Relaxed structures from a DFT study of the reaction N-H* + B(OEt)3 → N-B(OEt)2* + EtOH (first ligand exchange) on β-Si3N4(0001) with 6.0 NH2 and 6.0 NH per nm²

They can include metastable forms, forms that only their symmetry keeps from distorting, and reference structures, such as a clean host or a free molecule. Many lattices were held, and may come from another functional. Learned potentials proposed many of the starting structures, and made any amorphous part.

A slab (1 B, 6 C, 60 H, 69 N, 3 O and 45 Si atoms), relaxed in r2SCAN+rVV10 with the first 60 atoms held:
184
Lattice="13.1581 0 0 -6.5791 11.3953 0 0 0 27.5" pbc="T T F"
H 10.907 0.976 6
H 6.859 1.361 6
H 1.971 1.461 6
H 4.328 4.775 6
H 0.28 5.159 6
H 8.55 5.26 6
H -2.251 8.573 6
H 6.859 8.958 6
H 1.971 9.058 6
H 4.546 1.866 6.36
H -0.657 2.727 6.36
H 9.268 3.005 6.359
H -2.033 5.664 6.36
H 5.922 6.525 6.36
H 2.69 6.803 6.359
H 4.546 9.463 6.36
H -0.657 10.323 6.36
H -3.89 10.602 6.359
N 8.772 0 7.197
Si 10.487 0.212 7.197
Si 7.731 1.378 7.197
Si 1.52 2.207 7.197
N -0.203 2.392 7.197
N 4.609 2.426 7.197
N 8.752 2.779 7.197
N 2.193 3.798 7.197
Si 3.908 4.011 7.197
Si 1.152 5.177 7.197
Si 8.099 6.006 7.197
N -1.97 6.225 7.197
N 6.376 6.19 7.197
N 2.173 6.577 7.197
N -4.386 7.597 7.197
Si -2.672 7.809 7.197
Si 7.731 8.975 7.197
Si 1.52 9.804 7.197
N -0.203 9.989 7.197
N 4.609 10.023 7.197
N -4.406 10.375 7.197
N 4.386 0 8.649
N 10.985 1.02 8.649
N 1.97 1.372 8.649
N 6.782 1.406 8.649
Si 5.059 1.591 8.649
Si -1.152 2.42 8.649
Si 9.251 3.586 8.649
N -2.193 3.798 8.649
N 4.406 4.818 8.649
N 0.203 5.205 8.649
N 8.549 5.171 8.649
Si -1.52 5.39 8.649
Si 5.427 6.218 8.649
Si 2.672 7.384 8.649
N 4.386 7.597 8.649
N -2.173 8.617 8.649
N 1.97 8.969 8.649
N 6.782 9.003 8.649
Si 5.059 9.188 8.649
Si -1.152 10.017 8.649
Si -3.908 11.183 8.649
N 8.77 0 10.127
Si 10.49 0.205 10.102
Si 7.736 1.393 10.107
Si 1.504 2.207 10.101
N -0.22 2.39 10.096
N 4.62 2.411 10.098
N 8.759 2.793 10.093
N 2.193 3.798 10.127
Si 3.915 3.995 10.1
Si 1.159 5.187 10.1
Si 8.087 6.007 10.1
N -1.961 6.214 10.094
N 6.361 6.189 10.094
N 2.181 6.59 10.093
N -4.387 7.597 10.125
Si -2.667 7.797 10.101
Si 7.739 8.986 10.101
Si 1.507 9.807 10.096
N -0.219 9.985 10.098
N 4.614 10.01 10.099
N -4.401 10.39 10.095
Si 2.673 7.397 11.548
N 10.976 1.01 11.553
N 1.951 1.377 11.555
N 6.801 1.418 11.563
Si 5.085 1.586 11.562
Si -1.167 2.408 11.557
Si 9.249 3.604 11.552
N -2.191 3.802 11.646
N 4.409 4.8 11.554
N 0.217 5.221 11.552
N 8.536 5.18 11.553
Si -1.503 5.388 11.555
Si 5.419 6.201 11.553
N 4.39 7.593 11.649
N -2.181 8.602 11.554
N 1.962 8.977 11.554
N 6.798 9.007 11.558
Si 5.079 9.182 11.554
Si -1.173 10.003 11.553
Si -3.913 11.202 11.554
N 4.385 0.001 11.651
N -0.158 2.417 12.938
N 4.564 2.45 12.942
N 8.747 2.738 12.927
N 6.426 6.213 12.934
N -2.005 6.258 12.936
N 2.184 6.519 12.939
N -0.163 9.987 12.929
N 4.577 10.068 12.927
N -4.407 10.328 12.939
Si 10.479 0.24 13.028
Si 7.721 1.381 13.049
Si 1.536 2.209 13.018
Si 3.898 4.019 13.015
Si 1.138 5.156 13.016
Si 8.122 6 13.022
Si -2.678 7.824 13.024
Si 7.734 8.959 13.016
Si 1.522 9.847 12.984
N 8.775 0.004 13.172
N 2.193 3.799 13.175
N 8.771 7.593 13.181
H 4.136 1.82 13.621
H 9.471 2.739 13.645
H -0.503 3.09 13.625
H -2.378 5.625 13.642
H 2.972 6.402 13.583
H 6.051 6.843 13.641
H -3.641 10.271 13.613
H -0.562 10.487 13.718
H 4.712 9.542 13.78
H 1.618 7.922 14.206
N 10.918 1.117 14.431
N 2.111 1.385 14.423
N 4.331 4.939 14.416
N 0.149 5.092 14.427
N 8.667 5.174 14.433
N -2.263 8.723 14.435
N 1.894 8.885 14.45
N 6.852 1.407 14.509
N 6.747 8.939 14.452
H 1.822 0.426 14.559
H 11.882 1.357 14.603
H 6.029 1.979 14.607
H 8.327 4.237 14.606
H 5.318 5.093 14.573
H -0.453 5.884 14.616
H 2.904 8.832 14.577
H -1.294 8.877 14.687
H 6.378 9.832 14.757
H 6.85 0.587 15.106
H 7.207 8.492 15.236
H 10.403 0.908 15.275
H 2.056 1.917 15.282
H 3.873 4.634 15.266
H 0.67 4.849 15.261
H 8.677 5.727 15.28
H -2.791 8.448 15.255
O 0.216 10.107 15.9
H -2.158 11.255 15.905
H 2.298 6.505 15.996
B 1.352 9.219 16.009
H 8.84 0.415 16.451
O 0.932 7.958 16.556
O 2.534 9.762 16.645
C 1.904 7 16.905
C -1.645 11.273 16.872
H 5.47 0.827 16.963
H -1.252 9.151 17.003
C -0.697 10.099 16.994
H 4.676 11.229 17.006
C 2.534 11.053 17.205
H 0.389 5.526 17.355
H 2.758 7.482 17.4
H -2.4 11.231 17.663
C 1.277 5.967 17.819
C 3.909 11.328 17.781
H -0.151 10.142 17.946
H 1.782 11.14 18.005
H 1.987 5.167 18.052
H 10.543 0.942 18.2
H 4.14 10.608 18.57
H 0.962 6.431 18.756

A slab (1 B, 6 C, 60 H, 69 N, 3 O and 45 Si atoms), relaxed in r2SCAN+rVV10 with the first 60 atoms held:
184
Lattice="13.1581 0 0 -6.5791 11.3953 0 0 0 27.5" pbc="T T F"
H 10.907 0.976 6
H 6.859 1.361 6
H 1.971 1.461 6
H 4.328 4.775 6
H 0.28 5.159 6
H 8.55 5.26 6
H -2.251 8.573 6
H 6.859 8.958 6
H 1.971 9.058 6
H 4.546 1.866 6.36
H -0.657 2.727 6.36
H 9.268 3.005 6.359
H -2.033 5.664 6.36
H 5.922 6.525 6.36
H 2.69 6.803 6.359
H 4.546 9.463 6.36
H -0.657 10.323 6.36
H -3.89 10.602 6.359
N 8.772 0 7.197
Si 10.487 0.212 7.197
Si 7.731 1.378 7.197
Si 1.52 2.207 7.197
N -0.203 2.392 7.197
N 4.609 2.426 7.197
N 8.752 2.779 7.197
N 2.193 3.798 7.197
Si 3.908 4.011 7.197
Si 1.152 5.177 7.197
Si 8.099 6.006 7.197
N -1.97 6.225 7.197
N 6.376 6.19 7.197
N 2.173 6.577 7.197
N -4.386 7.597 7.197
Si -2.672 7.809 7.197
Si 7.731 8.975 7.197
Si 1.52 9.804 7.197
N -0.203 9.989 7.197
N 4.609 10.023 7.197
N -4.406 10.375 7.197
N 4.386 0 8.649
N 10.985 1.02 8.649
N 1.97 1.372 8.649
N 6.782 1.406 8.649
Si 5.059 1.591 8.649
Si -1.152 2.42 8.649
Si 9.251 3.586 8.649
N -2.193 3.798 8.649
N 4.406 4.818 8.649
N 0.203 5.205 8.649
N 8.549 5.171 8.649
Si -1.52 5.39 8.649
Si 5.427 6.218 8.649
Si 2.672 7.384 8.649
N 4.386 7.597 8.649
N -2.173 8.617 8.649
N 1.97 8.969 8.649
N 6.782 9.003 8.649
Si 5.059 9.188 8.649
Si -1.152 10.017 8.649
Si -3.908 11.183 8.649
Si 10.489 0.202 10.101
Si 7.737 1.39 10.106
Si 1.504 2.209 10.101
N -0.22 2.392 10.095
N 4.616 2.412 10.095
N 8.761 2.791 10.091
N 2.192 3.8 10.131
Si 3.914 3.996 10.1
Si 1.159 5.191 10.101
Si 8.087 6.007 10.1
N -1.959 6.214 10.095
N 6.361 6.188 10.092
N 2.183 6.591 10.095
N -4.386 7.597 10.126
Si -2.666 7.797 10.1
Si 7.738 8.986 10.102
Si 1.505 9.801 10.109
N -0.22 9.986 10.095
N 4.613 10.009 10.095
N -4.403 10.391 10.093
N 2.19 11.391 10.133
Si -1.175 10.01 11.547
N 4.377 0.003 11.642
N 10.979 1.005 11.552
N 1.949 1.379 11.555
N 6.796 1.423 11.559
Si 5.08 1.585 11.556
Si -1.168 2.406 11.556
Si 9.249 3.602 11.551
N -2.189 3.803 11.644
N 4.414 4.797 11.555
N 0.22 5.233 11.559
N 8.536 5.177 11.551
Si -1.503 5.39 11.558
Si 5.421 6.203 11.553
Si 2.675 7.397 11.553
N 4.391 7.596 11.647
N -2.175 8.604 11.553
N 1.94 8.964 11.579
N 6.795 9.011 11.555
Si 5.079 9.186 11.553
Si -3.92 11.2 11.555
N -0.158 2.421 12.934
N 4.557 2.441 12.941
N 8.75 2.732 12.925
N 6.422 6.211 12.936
N -2.014 6.26 12.939
N 2.221 6.503 12.946
N -0.178 10.036 12.927
N 4.566 10.065 12.923
N -4.419 10.328 12.938
Si 10.465 0.236 13.023
Si 7.722 1.376 13.038
Si 1.533 2.208 13.018
Si 3.901 4.013 13.013
Si 1.148 5.158 13.018
Si 8.119 6.003 13.016
Si -2.689 7.83 13.017
Si 7.716 8.961 13.025
Si 1.509 9.821 13.03
N 2.195 3.796 13.183
N 8.767 7.596 13.175
N 2.183 11.393 13.179
H 3.042 6.333 13.539
H 4.112 1.809 13.608
H 9.485 2.711 13.633
H -0.509 3.085 13.624
H -2.431 5.625 13.622
H 6.086 6.898 13.612
H -3.663 10.281 13.623
H -0.558 10.653 13.639
H 4.39 9.457 13.713
H 2.095 7.932 14.211
N 10.901 1.158 14.411
N 2.098 1.376 14.427
N 4.34 4.931 14.413
N 0.138 5.092 14.415
N 8.678 5.172 14.424
N -2.271 8.741 14.425
N 6.734 8.869 14.438
N 6.83 1.402 14.491
H 5.324 5.132 14.536
N 1.883 8.9 14.477
H 1.769 0.429 14.563
H 11.887 1.324 14.562
H 6.002 1.966 14.592
H 8.352 4.227 14.577
H -0.522 5.844 14.562
H -1.304 8.975 14.6
H 6.097 9.6 14.722
H 6.882 0.618 15.125
H 7.181 8.463 15.248
H 10.45 0.844 15.26
H 2.027 1.916 15.281
H 3.923 4.595 15.273
H 0.607 4.833 15.272
H 8.641 5.717 15.276
H -2.737 8.437 15.27
H 3.462 9.362 15.551
H 2.129 6.478 15.675
B 1.145 8.971 15.7
O 0.299 10.039 15.933
O 4.215 9.612 16.126
H -2.056 11.185 16.21
C 2.165 6.959 16.658
O 1.235 8.042 16.705
H 3.18 7.351 16.8
H 2.986 11.145 16.819
H 5.71 0.806 17.054
C -0.461 10.082 17.15
C -1.412 11.253 17.092
H 11.984 0.335 17.155
C 3.71 10.403 17.194
H -1.006 9.138 17.264
H 0.795 5.578 17.589
H 2.508 5.134 17.746
C 1.804 5.971 17.742
H 3.168 9.772 17.916
C 4.876 11.089 17.866
H 0.226 10.164 18
H -2.045 11.261 17.984
H 5.584 10.347 18.244
H 11.117 0.307 18.704
H 1.835 6.448 18.724

A slab (1 B, 6 C, 60 H, 69 N, 3 O and 45 Si atoms), relaxed in r2SCAN+rVV10 with the first 60 atoms held:
184
Lattice="13.1581 0 0 -6.5791 11.3953 0 0 0 27.5" pbc="T T F"
H 10.907 0.976 6
H 6.859 1.361 6
H 1.971 1.461 6
H 4.328 4.775 6
H 0.28 5.159 6
H 8.55 5.26 6
H -2.251 8.573 6
H 6.859 8.958 6
H 1.971 9.058 6
H 4.546 1.866 6.36
H -0.657 2.727 6.36
H 9.269 3.005 6.359
H -2.033 5.664 6.36
H 5.922 6.525 6.36
H 2.689 6.803 6.359
H 4.546 9.463 6.36
H -0.657 10.323 6.36
H -3.89 10.602 6.359
N 8.772 0 7.197
Si 10.487 0.212 7.197
Si 7.731 1.379 7.197
Si 1.52 2.207 7.197
N -0.203 2.392 7.197
N 4.609 2.426 7.197
N 8.752 2.779 7.197
N 2.193 3.798 7.197
Si 3.908 4.011 7.197
Si 1.152 5.177 7.197
Si 8.099 6.006 7.197
N -1.97 6.225 7.197
N 6.376 6.191 7.197
N 2.173 6.577 7.197
N -4.386 7.597 7.197
Si -2.672 7.809 7.197
Si 7.731 8.975 7.197
Si 1.52 9.804 7.197
N -0.203 9.989 7.197
N 4.609 10.023 7.197
N -4.406 10.375 7.197
N 4.386 0 8.649
N 10.985 1.02 8.649
N 1.97 1.372 8.649
N 6.783 1.406 8.649
Si 5.059 1.591 8.649
Si -1.152 2.42 8.649
Si 9.251 3.586 8.649
N -2.193 3.799 8.649
N 4.406 4.818 8.649
N 0.203 5.205 8.649
N 8.549 5.171 8.649
Si -1.52 5.389 8.649
Si 5.427 6.218 8.649
Si 2.672 7.384 8.649
N 4.386 7.597 8.649
N -2.173 8.617 8.649
N 1.97 8.969 8.649
N 6.782 9.003 8.649
Si 5.059 9.188 8.649
Si -1.152 10.017 8.649
Si -3.908 11.183 8.649
N 8.772 0 10.133
Si 10.494 0.2 10.102
Si 7.739 1.39 10.101
Si 1.506 2.207 10.102
N -0.219 2.391 10.094
N 4.618 2.413 10.095
N 8.76 2.792 10.095
N 2.193 3.798 10.132
Si 3.914 3.998 10.101
Si 1.159 5.189 10.1
Si 8.085 6.006 10.101
N -1.963 6.211 10.093
N 6.36 6.19 10.095
N 2.182 6.59 10.093
N -4.386 7.597 10.133
Si -2.665 7.797 10.1
Si 7.738 8.987 10.102
Si 1.506 9.805 10.1
N -0.219 9.99 10.093
N 4.618 10.01 10.094
N -4.399 10.389 10.094
N 4.386 0 11.646
N 10.992 1.003 11.556
N 1.952 1.374 11.556
N 6.795 1.422 11.557
Si 5.075 1.586 11.556
Si -1.162 2.409 11.556
Si 9.246 3.602 11.556
N -2.193 3.798 11.647
N 4.413 4.799 11.556
N 0.215 5.219 11.553
N 8.529 5.174 11.556
Si -1.505 5.385 11.554
Si 5.416 6.207 11.556
Si 2.668 7.399 11.554
N 4.386 7.597 11.646
N -2.166 8.6 11.553
N 1.952 8.972 11.553
N 6.794 9.018 11.556
Si 5.074 9.185 11.556
Si -1.162 10.006 11.554
Si -3.912 11.197 11.556
N -0.157 2.422 12.938
N 4.563 2.448 12.94
N 8.756 2.728 12.94
N -2.03 6.248 12.933
N 6.418 6.218 12.94
N 2.183 6.512 12.933
N -0.152 10.03 12.933
N 4.56 10.049 12.938
N -4.403 10.32 12.938
Si 10.479 0.228 13.02
Si 7.726 1.366 13.018
Si 1.537 2.206 13.019
Si 3.899 4.021 13.017
Si 1.146 5.154 13.013
Si 8.112 6.008 13.017
Si -2.688 7.825 13.013
Si 7.721 8.961 13.02
Si 1.542 9.811 13.014
N 8.775 0.005 13.182
N 2.196 3.794 13.18
N 8.767 7.597 13.181
H 4.133 1.815 13.617
H 9.519 2.674 13.617
H -0.487 3.114 13.613
H -2.462 5.613 13.607
H 2.949 6.456 13.606
H 6.084 6.906 13.618
H 4.131 9.415 13.615
H -3.639 10.262 13.614
H -0.486 10.721 13.607
N 10.92 1.134 14.426
N 6.725 1.294 14.428
N 2.102 1.373 14.426
N 4.337 4.924 14.428
N 0.125 5.091 14.4
N 8.676 5.178 14.427
N -2.23 8.74 14.401
N 6.717 8.889 14.426
N 2.104 8.957 14.401
H 1.794 0.417 14.55
H 11.901 1.347 14.548
H 5.319 5.137 14.55
H -0.556 5.834 14.483
H 1.8 7.995 14.479
H -1.246 8.96 14.48
H 6.048 2.036 14.55
H 8.371 4.221 14.554
H 6.045 9.635 14.55
H 10.502 0.798 15.285
H 7.233 1.108 15.283
H 2.019 1.903 15.284
H 3.924 4.571 15.282
H 0.586 4.94 15.288
H 8.586 5.713 15.282
H -2.589 8.416 15.29
H 7.219 8.696 15.284
H 1.997 9.43 15.29
H -2.212 6.351 16.141
H 2.176 6.375 16.074
H 0.003 10.088 16.145
H -1.501 3.983 16.348
H 3.84 8.186 16.448
H -2.4 10.667 16.38
H 5.194 0.512 17.12
H 10.081 4.224 17.109
C -1.834 5.971 17.099
H 4.42 6.649 17.095
C 2.284 6.835 17.065
C -0.505 9.953 17.109
C -2.015 4.475 17.177
O -0.436 6.279 17.204
C 3.663 7.429 17.216
B -0.023 7.581 17.203
O 1.31 7.878 17.202
O -0.943 8.591 17.22
C -1.705 10.865 17.199
H 2.095 6.06 17.816
H -2.378 6.484 17.901
H 0.221 10.165 17.902
H -1.625 4.086 18.122
H 3.784 7.884 18.203
H -2.224 10.73 18.152

A slab (1 B, 6 C, 60 H, 69 N, 3 O and 45 Si atoms), relaxed in r2SCAN+rVV10 with the first 60 atoms held:
184
Lattice="13.1581 0 0 -6.5791 11.3953 0 0 0 27.5" pbc="T T F"
H 10.907 0.976 6
H 6.859 1.361 6
H 1.971 1.461 6
H 4.328 4.775 6
H 0.28 5.159 6
H 8.55 5.26 6
H -2.251 8.573 6
H 6.859 8.958 6
H 1.971 9.058 6
H 4.546 1.866 6.36
H -0.657 2.727 6.36
H 9.269 3.005 6.359
H -2.033 5.664 6.36
H 5.922 6.525 6.36
H 2.689 6.803 6.359
H 4.546 9.463 6.36
H -0.657 10.323 6.36
H -3.89 10.602 6.359
N 8.772 0 7.197
Si 10.487 0.212 7.197
Si 7.731 1.379 7.197
Si 1.52 2.207 7.197
N -0.203 2.392 7.197
N 4.609 2.426 7.197
N 8.752 2.779 7.197
N 2.193 3.798 7.197
Si 3.908 4.011 7.197
Si 1.152 5.177 7.197
Si 8.099 6.006 7.197
N -1.97 6.225 7.197
N 6.376 6.191 7.197
N 2.173 6.577 7.197
N -4.386 7.597 7.197
Si -2.672 7.809 7.197
Si 7.731 8.975 7.197
Si 1.52 9.804 7.197
N -0.203 9.989 7.197
N 4.609 10.023 7.197
N -4.406 10.375 7.197
N 4.386 0 8.649
N 10.985 1.02 8.649
N 1.97 1.372 8.649
N 6.783 1.406 8.649
Si 5.059 1.591 8.649
Si -1.152 2.42 8.649
Si 9.251 3.586 8.649
N -2.193 3.799 8.649
N 4.406 4.818 8.649
N 0.203 5.205 8.649
N 8.549 5.171 8.649
Si -1.52 5.389 8.649
Si 5.427 6.218 8.649
Si 2.672 7.384 8.649
N 4.386 7.597 8.649
N -2.173 8.617 8.649
N 1.97 8.969 8.649
N 6.782 9.003 8.649
Si 5.059 9.188 8.649
Si -1.152 10.017 8.649
Si -3.908 11.183 8.649
N 8.773 0 10.134
Si 10.494 0.201 10.102
Si 7.739 1.39 10.101
Si 1.506 2.207 10.102
N -0.219 2.391 10.094
N 4.617 2.412 10.094
N 8.76 2.792 10.094
N 2.193 3.798 10.133
Si 3.914 3.998 10.101
Si 1.159 5.19 10.102
Si 8.085 6.007 10.101
N -1.962 6.211 10.093
N 6.36 6.19 10.094
N 2.181 6.591 10.094
N -4.386 7.597 10.132
Si -2.665 7.796 10.099
Si 7.738 8.988 10.102
Si 1.506 9.804 10.102
N -0.218 9.99 10.093
N 4.617 10.01 10.094
N -4.4 10.39 10.094
N 4.384 -0.001 11.645
N 10.993 1.002 11.557
N 1.95 1.376 11.556
N 6.795 1.422 11.556
Si 5.075 1.585 11.554
Si -1.162 2.409 11.557
Si 9.247 3.602 11.555
N -2.192 3.799 11.647
N 4.414 4.798 11.554
N 0.216 5.22 11.556
N 8.531 5.174 11.555
Si -1.504 5.386 11.555
Si 5.416 6.206 11.555
Si 2.668 7.4 11.556
N 4.386 7.596 11.646
N -2.166 8.599 11.55
N 1.951 8.973 11.558
N 6.793 9.018 11.555
Si 5.073 9.184 11.556
Si -1.163 10.006 11.553
Si -3.913 11.198 11.556
N -0.157 2.424 12.939
N 4.56 2.446 12.937
N 8.757 2.727 12.938
N -2.026 6.25 12.935
N 6.421 6.218 12.937
N 2.183 6.517 12.937
N -0.155 10.03 12.932
N 4.559 10.047 12.938
N -4.405 10.322 12.938
Si 10.478 0.227 13.021
Si 7.726 1.366 13.017
Si 1.537 2.209 13.02
Si 3.9 4.021 13.015
Si 1.148 5.159 13.017
Si 8.114 6.008 13.016
Si -2.688 7.826 13.011
Si 7.721 8.961 13.017
Si 1.538 9.81 13.021
N 8.774 0.004 13.185
N 2.196 3.797 13.183
N 8.768 7.598 13.178
H 4.13 1.814 13.614
H 9.519 2.674 13.616
H -0.491 3.112 13.617
H -2.458 5.616 13.609
H 2.948 6.462 13.612
H 6.084 6.902 13.617
H 4.134 9.414 13.617
H -3.637 10.257 13.608
H -0.494 10.713 13.611
N 10.921 1.132 14.426
N 6.723 1.304 14.426
N 2.102 1.374 14.425
N 4.348 4.922 14.418
N 0.133 5.101 14.414
N 8.68 5.18 14.427
N -2.239 8.746 14.393
N 6.718 8.888 14.425
N 2.088 8.964 14.42
H 1.794 0.418 14.548
H 11.902 1.345 14.548
H 6.044 2.047 14.534
H 5.329 5.132 14.546
H -0.543 5.851 14.493
H 1.793 8.001 14.515
H -1.254 8.952 14.501
H 6.047 9.636 14.55
H 8.373 4.225 14.557
H 10.504 0.796 15.285
H 7.235 1.142 15.284
H 2.026 1.903 15.284
H 3.913 4.612 15.276
H 0.617 4.966 15.292
H 8.594 5.719 15.28
H -2.626 8.449 15.279
H 7.221 8.697 15.281
H 2.007 9.454 15.302
H -2.019 6.42 16.097
H -2.424 10.827 16.052
H 0.005 10.354 16.212
H 2.247 6.173 16.268
H 3.437 7.475 16.36
H -1.254 4.119 16.656
C 2.928 6.701 16.941
H 4.971 0.712 16.953
C -1.884 11.049 16.975
H 10.22 4.352 17.127
C -1.774 6.152 17.133
O -1.021 8.815 17.139
C -0.642 10.199 17.085
C -1.911 4.663 17.338
H 3.681 5.992 17.297
O -0.422 6.541 17.412
B -0.077 7.864 17.404
O 1.203 8.248 17.688
H -2.453 6.71 17.789
H -2.546 10.88 17.829
H -0.063 10.449 17.981
C 2.175 7.285 18.113
H -1.666 4.388 18.367
H 1.68 6.495 18.687
H 2.855 7.821 18.782

A slab (1 B, 6 C, 60 H, 69 N, 3 O and 45 Si atoms), relaxed in r2SCAN+rVV10 with the first 60 atoms held:
184
Lattice="13.1581 0 0 -6.5791 11.3953 0 0 0 27.5" pbc="T T F"
H 10.907 0.976 6
H 6.859 1.361 6
H 1.971 1.461 6
H 4.328 4.775 6
H 0.28 5.159 6
H 8.55 5.26 6
H -2.251 8.573 6
H 6.859 8.958 6
H 1.971 9.058 6
H 4.546 1.866 6.36
H -0.657 2.727 6.36
H 9.269 3.005 6.359
H -2.033 5.664 6.36
H 5.922 6.525 6.36
H 2.689 6.803 6.359
H 4.546 9.463 6.36
H -0.657 10.323 6.36
H -3.89 10.602 6.359
N 8.772 0 7.197
Si 10.487 0.212 7.197
Si 7.731 1.379 7.197
Si 1.52 2.207 7.197
N -0.203 2.392 7.197
N 4.609 2.426 7.197
N 8.752 2.779 7.197
N 2.193 3.798 7.197
Si 3.908 4.011 7.197
Si 1.152 5.177 7.197
Si 8.099 6.006 7.197
N -1.97 6.225 7.197
N 6.376 6.191 7.197
N 2.173 6.577 7.197
N -4.386 7.597 7.197
Si -2.672 7.809 7.197
Si 7.731 8.975 7.197
Si 1.52 9.804 7.197
N -0.203 9.989 7.197
N 4.609 10.023 7.197
N -4.406 10.375 7.197
N 4.386 0 8.649
N 10.985 1.02 8.649
N 1.97 1.372 8.649
N 6.783 1.406 8.649
Si 5.059 1.591 8.649
Si -1.152 2.42 8.649
Si 9.251 3.586 8.649
N -2.193 3.799 8.649
N 4.406 4.818 8.649
N 0.203 5.205 8.649
N 8.549 5.171 8.649
Si -1.52 5.389 8.649
Si 5.427 6.218 8.649
Si 2.672 7.384 8.649
N 4.386 7.597 8.649
N -2.173 8.617 8.649
N 1.97 8.969 8.649
N 6.782 9.003 8.649
Si 5.059 9.188 8.649
Si -1.152 10.017 8.649
Si -3.908 11.183 8.649
N 8.772 0 10.132
Si 10.493 0.2 10.101
Si 7.738 1.39 10.102
Si 1.505 2.207 10.101
N -0.219 2.391 10.094
N 4.617 2.413 10.094
N 8.76 2.792 10.094
N 2.192 3.798 10.133
Si 3.914 3.998 10.101
Si 1.159 5.189 10.101
Si 8.086 6.007 10.101
N -1.962 6.212 10.094
N 6.361 6.19 10.094
N 2.181 6.59 10.093
N -4.386 7.597 10.132
Si -2.664 7.798 10.102
Si 7.738 8.987 10.102
Si 1.505 9.804 10.101
N -0.219 9.989 10.094
N 4.618 10.01 10.094
N -4.398 10.389 10.094
N 4.387 0 11.649
N 10.991 1.002 11.555
N 1.951 1.374 11.555
N 6.796 1.423 11.556
Si 5.077 1.587 11.555
Si -1.164 2.408 11.555
Si 9.246 3.601 11.556
N -2.193 3.798 11.646
N 4.411 4.802 11.554
N 0.213 5.219 11.554
N 8.531 5.174 11.555
Si -1.507 5.385 11.555
Si 5.416 6.207 11.555
Si 2.668 7.4 11.553
N 4.386 7.597 11.646
N -2.165 8.599 11.556
N 1.951 8.971 11.554
N 6.794 9.018 11.556
Si 5.074 9.185 11.556
Si -1.161 10.006 11.557
Si -3.911 11.197 11.556
N -0.158 2.421 12.937
N 4.552 2.453 12.932
N 8.755 2.725 12.938
N -2.021 6.248 12.938
N 6.42 6.218 12.938
N 2.182 6.514 12.932
N -0.155 10.024 12.939
N 4.56 10.049 12.938
N -4.404 10.321 12.94
Si 10.476 0.227 13.018
Si 7.722 1.366 13.024
Si 1.536 2.209 13.015
Si 3.894 4.026 13.015
Si 1.143 5.159 13.014
Si 8.115 6.006 13.017
Si -2.683 7.823 13.018
Si 7.723 8.959 13.018
Si 1.541 9.808 13.018
N 8.771 0.002 13.187
N 2.191 3.798 13.183
N 8.771 7.595 13.18
H 4.13 1.819 13.612
H 9.513 2.679 13.62
H -0.495 3.104 13.618
H -2.45 5.614 13.614
H 2.949 6.453 13.605
H 6.085 6.903 13.617
H 4.127 9.415 13.613
H -3.64 10.26 13.615
H -0.48 10.731 13.602
N 10.922 1.132 14.422
N 6.705 1.304 14.409
N 2.1 1.374 14.424
N 4.335 4.928 14.424
N 0.14 5.096 14.421
N 8.677 5.173 14.424
N -2.243 8.732 14.417
N 2.11 8.949 14.4
N 6.719 8.887 14.424
H 1.783 0.42 14.546
H 11.905 1.335 14.546
H 6.025 2.043 14.522
H 5.317 5.137 14.55
H -0.541 5.835 14.536
H 1.823 7.981 14.466
H -1.272 8.99 14.531
H 6.041 9.626 14.55
H 8.364 4.22 14.554
H 10.499 0.795 15.277
H 7.118 1.029 15.292
H 2 1.909 15.277
H 3.913 4.594 15.28
H 0.645 4.916 15.279
H 8.606 5.708 15.28
H -2.635 8.409 15.292
H 7.211 8.679 15.283
H 2.021 9.416 15.293
H -2.044 11.386 15.672
H 0.069 7.785 16.259
H 2.41 7.015 16.647
C -1.966 11.227 16.753
H -3.719 9.985 16.866
H 2.777 10.97 16.933
H 9.04 1.323 17.026
O -1.068 10.129 16.98
O 7.387 0.17 17.222
H 2.564 0.304 17.183
H 5.024 0.741 17.204
C 0.536 7.901 17.245
B 0.262 10.309 17.186
C -3.31 10.879 17.344
H 1.266 5.89 17.407
C 1.659 6.91 17.434
O 1.077 9.225 17.36
C 8.788 0.35 17.46
H -0.246 7.767 18.002
H 2.148 7.062 18.4
H -3.231 10.695 18.419
C 9.104 0.324 18.939
H 10.166 0.527 19.102
H 2.294 10.738 19.36
H 8.522 1.082 19.468
